First-principles data

crystal  system  functional  remark  shortest distance from the molecule's I to an inhibitor's H [Å]  z(Hf, precursor) − z(top heavy atom, undisturbed layer) [Å]  adsorbate net charge from Bader analysis [e]
clean Ru(0001)  HfI4 adsorbed on a full inhibitor layer of butylphosphonic acid (bound by BuPO3H2 → PC4H10O3* + ½ H2; 5.7 per nm²), 1.57 nm² cell  r²SCAN+rVV10  the reference layer relaxed to a lower form  3.27  2.7  -0.08
amorphous HfO2 surface with an OH density of 6.7 nm⁻²  HfI4 adsorbed on a full inhibitor layer of butylphosphonic acid (bound by BuPO3H2 + OH* → PC4H10O3* + H2O; 3.3 per nm²), 1.19 nm² cell  r²SCAN+rVV10  one patch of a glass that a learned potential made  3.09  2.0  0.06
amorphous SiO2 surface with an OH density of 4.1 nm⁻²  HfI4 adsorbed on a full inhibitor layer of trimethoxy(propyl)silane (bound by Si(nPr)(OMe)3 + H* → SiC5H13O2* + CH4O; 2.8 per nm²), 1.45 nm² cell  r²SCAN+rVV10  one patch of a glass that a learned potential made; the slab has a lower form  3.15  2.7  0.05